DFT results

LaY3N4 [Pm-3m] | HSE06 (remark: doubtful: it includes the strain energy of another functional's geometry) | energy of mixing from LaN and YN in the Fm-3m structure: 77.67 meV/atom